DFT results

Compound, Symmetry, Functional, Result
CsAgTe, P4/nmm, HSE06+D3, computed Eg (direct) 1.87 eV; computed fundamental gap including spin–orbit effects 1.50 eV; density 6.25 g cm⁻³; decomposition energy ΔEd (compound minus competing phases) 8 meV/atom
Ba12Ru3O17, Immm, r2SCAN meta-GGA, computed Eg 0.00 eV